First-principles data

| compound | symmetry | case | theory | remark | result |
|---|---|---|---|---|---|
| NaSr4B3N6 | Im-3m | neutral B interstitial, 28-atom cell, from the pure elements | PET-OMat-S (machine-learned potential) | - | E_f 3.1 eV |
| Ba2SrCa | F-43m | neutral Ba-on-Sr antisite, 32-atom cell, from the pure elements | r²SCAN | - | E_f 0.1 eV |
| Al₂FeLa₃O₉ | P3̄m1, No. 164 | neutral lanthanum vacancy (V_La) (site 2 of 2), 45 atoms/cell | GGA-PBEsol | - | mean radial displacement of the defect's first coordination shell (positive outward) 0.134 Å; largest host-atom relaxation distance 0.167 Å |
| SnY₂Te₄ | C2/m, No. 12 | - | r²SCAN | - | hole effective mass (harmonic mean over directions) 0.619 m_0 |
| Ga7AlN5As3 | P3m1 | Pb substituting for Ga (next to 1 N), 1 in 14 | SOGGA | doubtful: it includes the strain energy of another functional's geometry | substitution energy 3.4 eV |
| GaNiSc₂ | - | (110) surface slab, ≈9-Å-thick layer with the outermost Ni substituted by Co, indices in the ordered crystal's lattice basis | r²SCAN | - | electronic DOS in a window of about ±0.2 eV centered on the Fermi energy 0.761 states/eV per atom |
| GaCuPt₂ (100) surface | I4/mmm, No. 139 | thickness t = 4.0 Å | HSE | - | work function 5.0 eV |
| HRhS₂ | Pmn2₁, No. 31 | 2D sheet, thickness of 2 layers | TM | - | ionisation energy 5.4 eV |
| Pd₉MnTi₂ | P4/mmm, No. 123 | neutral boron interstitial (Bᵢ), relative to the pure elements, supercell of 48 atoms | r²SCAN | doubtful: it includes the strain energy of another functional's geometry | E_f 0.1 eV |
| AlFe₂W (110) surface | P4/mmm, No. 123 | thickness t = 8.1 Å | BLYP | - | calculated energy band gap 0.0 eV |
| Al₅Ga₃As₈ | Cm, No. 8 | neutral arsenic vacancy (V_As) (site 6 of 6), 32 atoms/cell | r²SCAN | - | calculated width of the largest electronic gap close to EF 0.442 eV; calculated energy gap between occupied and unoccupied states 0.000 eV |
| In2PAs | Cm | (010) surface, 4.2 Å film | SevenNet-l3i5 (machine-learned potential) | - | surface energy σ 0.4 J m-2 |
| GaIn₃Hf₁₂ | P4/mmm, No. 123 | substitutional titanium impurity at the hafnium site (Ti_Hf) (site 1 of 5), 1 in every 24 substituted | r²SCAN | - | cell length a 4.377 Å; c-axis length 17.47 Å; ⟨d⟩ from the doped site to its 12 NNs 3.085 Å; volume change per atom -0.653 % |
| CuAg₅ | P4/mmm, No. 123 | neutral copper vacancy (V_Cu), 24-site supercell, μ_Cu at the Cu-rich limit | PET-OMat-S (machine-learned potential) | - | E_f 0.4 eV |
| RhIr₂ | - | (001) surface slab, t ≈ 11 Å, outermost Rh atoms replaced with Co | HSE | - | electronic DOS in a window of about ±0.2 eV centered on the Fermi energy 0.781 states/eV per atom; spin polarization around the Fermi energy 1.28 %; largest on-site spin moment 2.284 μB |
| NiCdF₄ (010) surface | Cmmm, No. 65 | thickness t = 10.4 Å | HSE | - | electron affinity χ 4.4 eV |
| CoRuSr₂Si₂ | P4̄m2, No. 115 | neutral silicon-on-cobalt antisite (Si_Co), 24 atoms/cell | GGA-PBEsol | - | electronic DOS in a window of about ±0.4 eV centered on the Fermi energy 0.647 states/eV per atom |
| Sr₂GeO₄ | P2₁/c, No. 14 | substitutional hydrogen impurity at the oxygen site (H_O) (site 3 of 4), 1 in every 16 substituted | TASK | - | total spin moment per cell 0.999 μB; largest on-site spin moment 0.252 μB |
| InZr₄C₂S | P6̄m2, No. 187 | - | HSE | - | electronic DOS in a window of about ±0.2 eV centered on the Fermi energy 0.180 states/eV per atom |
| NbW4Mo | C2/m | (100) surface, 15.5 Å film | DFT-LDA | - | work function 4.5 eV |
| AlFeCrW (110) surface | F4̄3m, No. 216 | thickness t = 6.2 Å | GGA-PBEsol | - | avg. NN distance rNN 2.468 Å; extent of the slab's atomic coordinates along the surface normal 4.531 Å; minimum nearest-neighbour distance 2.417 Å |
| GaIn₂Zr | P4/mmm, No. 123 | neutral indium vacancy (V_In), 32 atoms/cell | r²SCAN | - | mean radial displacement of the defect's first coordination shell (positive outward) -0.078 Å; largest host-atom relaxation distance 0.179 Å |
| Zn₂PAt (110) surface | I4̄2d, No. 122 | thickness t = 6.3 Å | HSE | - | electron affinity χ 3.5 eV |
| Ni₃Co₂ (001) surface | I4/mmm, No. 139 | thickness t = 17.5 Å | GGA-PBEsol | - | total magnetic moment per atom 1.1 Bohr magnetons per atom |